First-principles data

| crystal | case | theory | remark | intrinsic Ec from the steepest slope of the path (forward) [MV/cm] | Ec (intrinsic, max. path slope, backward) [MV/cm] |
|---|---|---|---|---|---|
| wurtzite GaN with 8.33% Ca and 4.17% Ta on the cation sublattice | no applied stress, one quasirandom Ga₄₂Ca₄Ta₂N₄₈ supercell, single-domain homogeneous reversal by way of the h-BN-type structure | r²SCAN+rVV10 | this method missed its lab check; real films switch at far lower fields | 33.3 | 34.1 |